First-principles data

bare (110) face of tungsten, Mo(CO)6 adsorbed on a full inhibitor layer of trichloro(propyl)silane (bound by Si(nPr)Cl3 → SiC3H7* + 3 Cl*; 1.3 per nm²), 1.48 nm² cell, gas at 10 Pa / transition-state theory on rev-vdW-DF2//r2SCAN+rVV10 (remark: not checked against measurements; the adsorbed molecule has taken so much charge that it has all but reacted; the inhibitors move aside, over an unknown barrier; with estimated vibrations) / log₁₀ of the equilibrium fractional surface coverage of the undissociated molecule at 250 °C, reactions excluded 0.0
clean TiN(100), MoOF4 adsorbed on a full inhibitor layer of acetic acid (bound by AcOH → C2H3O2* + ½ H2; 5.6 per nm²), 1.78 nm² cell, gas at 10 Pa / transition-state theory on optB88-vdW//r2SCAN+rVV10 (remark: not checked against measurements; each molecule is taken to wait as the bound ion; its electronic state is in doubt; the adsorbed precursor is ionized, so this holds only at about one per cell; with estimated vibrations) / log₁₀ of the equilibrium fractional surface coverage of the undissociated molecule at 400 °C, reactions excluded -3.3
amorphous HfO2 with 6.7 OH per nm², dimethylbis(methylcyclopentadienyl)hafnium adsorbed on a full inhibitor layer of acetic acid (bound by AcOH + OH* → C2H3O2* + H2O; 6.7 per nm²), less one molecule per cell,, 1.19 nm² cell, gas at 10 Pa / transition-state theory on rev-vdW-DF2//r2SCAN+rVV10 (remark: not checked against measurements; one patch of a glass that a learned potential made; with estimated vibrations) / log₁₀ of the equilibrium fractional surface coverage of the undissociated molecule at 250 °C, reactions excluded -8.7
bare (0001) face of ruthenium, trimethylaluminium adsorbed on a full inhibitor layer of bis(dimethylamino)dimethylsilane (bound by SiMe2(NMe2)2 → SiC6H17N2* + ½ H2; 1.9 per nm²), less one molecule per cell,, 1.57 nm² cell, gas at 10 Pa / transition-state theory on r2SCAN+rVV10 (remark: not checked against measurements; with estimated vibrations) / log₁₀ of the equilibrium fractional surface coverage of the undissociated molecule at 250 °C, reactions excluded 0.0
amorphous Al2O3 with 7.2 OH per nm², bis(ethylcyclopentadienyl)ruthenium adsorbed on a full inhibitor layer of (dimethylamino)trimethylsilane (bound by SiMe3(NMe2) + H* → SiC3H9* + C2H7N; 2.7 per nm²), less one molecule per cell,, 1.11 nm² cell, gas at 10 Pa / transition-state theory on optB88-vdW//r2SCAN+rVV10 (remark: not checked against measurements; one patch of a glass that a learned potential made; the slab has a lower form; with estimated vibrations) / log₁₀ of the equilibrium fractional surface coverage of the undissociated molecule at 250 °C, reactions excluded -3.5
β-Si3N4(0001) with surface group densities of 6.0 nm⁻² (OH) and 6.0 nm⁻² (NH), bis(tert-butylimido)bis(dimethylamido)molybdenum adsorbed, 1.50 nm² cell, gas at 10 Pa / transition-state theory on ωB97M-V//r2SCAN+rVV10 (remark: not checked against measurements; the slab has a lower form) / log₁₀ of the equilibrium fractional surface coverage of the undissociated molecule at 250 °C, reactions excluded -6.2
amorphous SiO2 with a methylated surface, used as a model of SiOCH, having 2.8 Si-CH3 and 1.4 OH per square nanometer, tricarbonyl(trimethylenemethane)ruthenium adsorbed on a full inhibitor layer of butyltrihydroxysilane (bound by Si(nBu)(OH)3 → SiC4H11O3* + H*; 2.8 per nm²), 1.45 nm² cell, gas at 10 Pa / transition-state theory on rev-vdW-DF2//r2SCAN+rVV10 (remark: not checked against measurements; one patch of a glass that a learned potential made; the slab may have a lower form; with estimated vibrations) / log₁₀ of the equilibrium fractional surface coverage of the undissociated molecule at 250 °C, reactions excluded -9.2
bare (111) face of copper, RuO4 adsorbed on a full inhibitor layer of butanethiol (bound by BuSH → C4H9S* + ½ H2; 6.1 per nm²), less one molecule per cell,, 1.48 nm² cell, gas at 10 Pa / transition-state theory on optB88-vdW//r2SCAN+rVV10 (remark: not checked against measurements; its electronic state is in doubt; with estimated vibrations) / log₁₀ of the equilibrium fractional surface coverage of the undissociated molecule at 250 °C, reactions excluded 0.0
4H-SiC(0001), with one H on each top Si atom, butanethiol adsorbed, 0.98 nm² cell, gas at 10 Pa / transition-state theory on optB88-vdW//r2SCAN+rVV10 (remark: not checked against measurements; on the hexagonally stacked one of this polytype's two terraces) / log₁₀ of the equilibrium fractional surface coverage of the undissociated molecule at 250 °C, reactions excluded -8.2
bare (110) face of molybdenum, MoCl5 adsorbed on a full inhibitor layer of benzaldehyde (bound by benzaldehyde → C7H5O* + ½ H2; 2.0 per nm²), 1.54 nm² cell, gas at 10 Pa / transition-state theory on optB88-vdW//r2SCAN+rVV10 (remark: not checked against measurements; with estimated vibrations) / log₁₀ of the equilibrium fractional surface coverage of the undissociated molecule at 400 °C, reactions excluded 0.0